{"formula": "a Ge dangling bond (backed by three O) near the interface of nitrided GeO2 on Ge(001)", "case": "5.1 Å into the amorphous GeO2 from interface 1, total charge 0, reaction: Ge• + HF → Ge-F + H", "xc": "HSE06 + transition-state theory with a kT/h prefactor", "remark": "one path at one site in one model; the released atom ends up bonded, not free; an end point may not be fully relaxed; more than one step, with one saddle converged; not checked against measurements", "log10 kf (kf in s⁻¹, ZPE-corrected) at 125 °C": -6.6, "log10 kf (kf in s⁻¹, ZPE-corrected) at 400 °C": 1.6}
{"formula": "dangling bond of Si3≡Si• type near the Si(001)/Al2O3 interface", "case": "0.5 Å into the Si from interface 2, the lower (001) face of Si against Al2O3, total charge 0, reaction: Si-H → H in one of that atom's back bonds", "xc": "RPBE + transition-state theory with a kT/h prefactor", "remark": "one path at one site in one model; the same calculation in HSE06 missed its lab check", "log10 kf (kf in s⁻¹, ZPE-corrected) at 125 °C": -6.0, "log10 kf (kf in s⁻¹, ZPE-corrected) at 400 °C": 2.0, "base-10 logarithm of the reverse rate constant (s⁻¹) including zero-point energy at 125 °C": 10.1, "base-10 logarithm of the reverse rate constant (s⁻¹) including zero-point energy at 400 °C": 11.5}
{"formula": "O vacancy near the interface of HfO2/SiO2 on Si(001) (model 2)", "case": "2.6 Å into the amorphous SiO2 from interface 1, the upper (001) face of Si against SiO2, total charge 0, reaction: Si-Si + H2O → Si-OH + H-Si", "xc": "r2SCAN+rVV10 + transition-state theory with a kT/h prefactor", "remark": "one path at one site in one model; may include a change elsewhere in the stack; not checked against measurements", "log10 kf (kf in s⁻¹, ZPE-corrected) at 125 °C": 1.0, "log10 kf (kf in s⁻¹, ZPE-corrected) at 400 °C": 6.1, "base-10 logarithm of the reverse rate constant (s⁻¹) including zero-point energy at 125 °C": -31.4, "base-10 logarithm of the reverse rate constant (s⁻¹) including zero-point energy at 400 °C": -13.1}